First-principles data

According to r2SCAN+rVV10, the band of the O-H stretch of OH bonded to Si (one mode per cell) at the reacting site before the step Sn-O-H* + HfCl4 → Sn-O-HfCl3* + HCl (earlier: SnCl4 binds at O-H and loses Cl as HCl, then H2O replaces the grafted group's Cl with OH, releasing HCl (three times)) on α-cristobalite SiO2(101) with 4.9 single silanols per nm² (1.6 nm² cell) (remark: not checked against measurements) has an infrared intensity I⊥ (per cell, field perpendicular to the surface plane) of 6.6 km/mol.